DFT results

With r2SCAN+rVV10, we obtain for single Sb atom on freestanding 1H-MoSe2 monolayer with one Se vacancy in the top Se layer (adsorbed from below) (remark: this method missed its lab check) a h above the central plane of the sheet of -4.21 angstrom.

With r2SCAN+rVV10, we obtain for single Cu atom on freestanding 1H-MoTe2 monolayer with one Te vacancy in the top Te layer (at its adsorption site for approach from above) (remark: this method missed its lab check) a h above the central plane of the sheet of 1.56 angstrom.